Computed values

Al–Cd pair (neutral atoms, isolated), lowest-lying state found, measured from the free-atom dissociation limit; scalar-relativistic LDA (remark: not checked against measurements); E_int at R = 1.1 Å 65.40 eV; E_int at R = 1.2 Å 42.46 eV; E_int at R = 1.3 Å 28.21 eV; E_int at R = 1.4 Å 18.97 eV; E_int at R = 1.5 Å 12.79 eV; E_int at R = 1.6 Å 8.595 eV
Y–Ta pair (neutral atoms, isolated), lowest-lying state found, measured from the free-atom dissociation limit; scalar-relativistic PBE0 (remark: not checked against measurements; lacks spin-orbit coupling, which matters here); E_int at R = 1.1 Å 138.9 eV; E_int at R = 1.2 Å 88.32 eV; E_int at R = 1.3 Å 56.33 eV; E_int at R = 1.4 Å 35.11 eV; E_int at R = 1.5 Å 21.22 eV; E_int at R = 1.6 Å 12.26 eV
an isolated pair of neutral Sc and Cr atoms, lowest electronic state found, relative to the separate atoms; scalar-relativistic LDA (remark: not checked against measurements); E_int at R = 0.2 Å 9526.1 eV; E_int at R = 0.25 Å 5939.6 eV; E_int at R = 0.3 Å 3846.8 eV; E_int at R = 0.35 Å 2572.7 eV; E_int at R = 0.4 Å 1786.5 eV; E_int at R = 0.45 Å 1288.4 eV
He–Re pair (neutral atoms, isolated), lowest-lying state found, measured from the free-atom dissociation limit; scalar-relativistic MP2 (remark: not checked against measurements); E_int at R = 0.125 Å 6317.5 eV; E_int at R = 0.15 Å 4512.5 eV; E_int at R = 0.2 Å 2498.9 eV; E_int at R = 0.25 Å 1516.0 eV; E_int at R = 0.3 Å 990.3 eV; E_int at R = 0.35 Å 679.8 eV
an isolated pair of neutral Ar and Ca atoms, lowest electronic state found, relative to the separate atoms; scalar-relativistic CCSD(T) (remark: not checked against measurements); E_int at R = 0.2 Å 7099.8 eV; E_int at R = 0.25 Å 4566.2 eV; E_int at R = 0.3 Å 3076.2 eV; E_int at R = 0.35 Å 2110.8 eV; E_int at R = 0.4 Å 1501.5 eV; E_int at R = 0.45 Å 1105.5 eV
Si–Tc pair (neutral atoms, isolated), lowest-lying state found, measured from the free-atom dissociation limit; scalar-relativistic Hartree-Fock (remark: not checked against measurements); E_int at R = 0.5 Å 1146.7 eV; E_int at R = 0.6 Å 653.4 eV; E_int at R = 0.7 Å 402.7 eV; E_int at R = 0.8 Å 257.3 eV; E_int at R = 0.9 Å 165.6 eV; E_int at R = 1 Å 106.1 eV
Mg–Sb pair (neutral atoms, isolated), lowest-lying state found, measured from the free-atom dissociation limit; scalar-relativistic LDA (remark: not checked against measurements); E_int at R = 0.2 Å 10842.4 eV; E_int at R = 0.25 Å 6675.5 eV; E_int at R = 0.3 Å 4430.8 eV; E_int at R = 0.35 Å 3089.5 eV; E_int at R = 0.45 Å 1576.9 eV; E_int at R = 0.5 Å 1161.2 eV
an isolated pair of neutral F and Mn atoms, lowest electronic state found, relative to the separate atoms; scalar-relativistic LDA (remark: not checked against measurements); E_int at R = 0.9 Å 44.96 eV; E_int at R = 1 Å 25.96 eV; E_int at R = 1.1 Å 13.93 eV; E_int at R = 1.2 Å 5.296 eV; E_int at R = 1.3 Å 0.055 eV; E_int at R = 1.4 Å -2.943 eV
Ti–Xe pair (neutral atoms, isolated), lowest-lying state found, measured from the free-atom dissociation limit; scalar-relativistic r²SCAN (remark: not checked against measurements; r2SCAN's free Ti atom has a configuration that isn't the lowest in CCSD(T)); E_int at R = 1 Å 187.0 eV; E_int at R = 1.1 Å 126.1 eV; E_int at R = 1.2 Å 85.70 eV; E_int at R = 1.3 Å 60.01 eV; E_int at R = 1.4 Å 42.18 eV; E_int at R = 1.5 Å 29.82 eV
Pd–In pair (neutral atoms, isolated), lowest-lying state found, measured from the free-atom dissociation limit; scalar-relativistic LDA (remark: not checked against measurements); E_int at R = 0.8 Å 614.4 eV; E_int at R = 0.9 Å 383.3 eV; E_int at R = 1 Å 246.0 eV; E_int at R = 1.1 Å 159.4 eV; E_int at R = 1.2 Å 103.7 eV; E_int at R = 1.3 Å 66.62 eV
an isolated pair of neutral F and Ta atoms, lowest electronic state found, relative to the separate atoms; scalar-relativistic MP2 (remark: not checked against measurements); E_int at R = 0.2 Å 10257.6 eV; E_int at R = 0.25 Å 6282.0 eV; E_int at R = 0.3 Å 4060.9 eV; E_int at R = 0.35 Å 2692.6 eV; E_int at R = 0.4 Å 1846.2 eV; E_int at R = 0.45 Å 1307.2 eV
Si–Ag pair (neutral atoms, isolated), lowest-lying state found, measured from the free-atom dissociation limit; scalar-relativistic MP2 (remark: not checked against measurements); E_int at R = 1.2 Å 38.72 eV; E_int at R = 1.3 Å 24.18 eV; E_int at R = 1.4 Å 14.90 eV; E_int at R = 1.5 Å 8.782 eV; E_int at R = 1.6 Å 4.770 eV; E_int at R = 1.8 Å 0.421 eV
Ar–Pt pair (neutral atoms, isolated), lowest-lying state found, measured from the free-atom dissociation limit; scalar-relativistic LDA (remark: not checked against measurements; lacks spin-orbit coupling, which matters here); E_int at R = 1 Å 138.2 eV; E_int at R = 1.1 Å 86.38 eV; E_int at R = 1.2 Å 54.33 eV; E_int at R = 1.3 Å 33.92 eV; E_int at R = 1.4 Å 20.73 eV; E_int at R = 1.5 Å 12.21 eV
H–Rh pair (neutral atoms, isolated), lowest-lying state found, measured from the free-atom dissociation limit; scalar-relativistic r²SCAN (remark: not checked against measurements); E_int at R = 1.2 Å -1.364 eV; E_int at R = 1.3 Å -2.357 eV
He–B pair (neutral atoms, isolated), lowest-lying state found, measured from the free-atom dissociation limit; scalar-relativistic MP2 (remark: not checked against measurements); E_int at R = 0.6 Å 23.72 eV; E_int at R = 0.7 Å 13.64 eV; E_int at R = 0.8 Å 8.332 eV; E_int at R = 0.9 Å 5.581 eV; E_int at R = 1 Å 3.927 eV; E_int at R = 1.1 Å 2.933 eV
Be–K pair (neutral atoms, isolated), lowest-lying state found, measured from the free-atom dissociation limit; scalar-relativistic ωB97M-V (remark: not checked against measurements); E_int at R = 0.07 Å 9811.9 eV; E_int at R = 0.1 Å 5829.0 eV; E_int at R = 0.125 Å 4114.2 eV; E_int at R = 0.15 Å 3060.3 eV; E_int at R = 0.2 Å 1872.5 eV; E_int at R = 0.25 Å 1229.1 eV